{"formula": "SiGe9", "sg": "I-4m2", "xc": "PBEsol", "lowest optical phonon at the zone centre (negative if imaginary) [cm⁻¹]": 61.06}
{"formula": "LaCaNi4In2", "sg": "P-6m2", "xc": "PBEsol", "lowest optical phonon at the zone centre (negative if imaginary) [cm⁻¹]": 49.44, "resistivity from phonons at 300 K (in the basal plane) [μΩ cm]": 16.45, "resistivity from phonons at 300 K (along c) [μΩ cm]": 41.55, "electron-phonon coupling constant λ": 0.353, "electrons' mean free path at 300 K [nm]": 5.974}
{"formula": "Bi5SbWO12", "sg": "P1", "xc": "r2SCAN", "lowest optical phonon at the zone centre (negative if imaginary) [cm⁻¹]": 60.93, "mean electronic relative permittivity": 5.859, "long-wavelength refractive index (mean over directions)": 2.420}
{"formula": "ZrSn2S3Se3", "sg": "P3m1", "case": "(0001)-plane biaxial strain: +1%, cell clamped out of plane", "xc": "HSE06+D3(BJ)", "lowest optical phonon at the zone centre (negative if imaginary) [cm⁻¹]": 23.94}